First-principles data

Ca3Ga3Si (P-1), neutral Ca vacancy (8-fold site), 28-atom cell / HSE06 / density of electronic states g(E) within roughly 0.4 eV on either side of the Fermi level 0.379 states/eV per atom